Calculated properties

Fe5 Si1 Sn2 in Cmmm
functional: vdW-DF-cx
remark: not the ground state
density of states within about 0.4 eV of the Fermi energy: 1.038 states/eV per atom
spin polarization near E<sub>F</sub>: 14.10 %
maximum site-projected spin moment: 2.492 μ_B

Al1 Au1 Sc1 in P-62c, +1.6% (10-10) biaxial strain
functional: SG4
density of states within about 0.4 eV of the Fermi energy: 0.478 states/eV per atom
⟨σ<sub>∥</sub>⟩ (tension positive): 2.809 GPa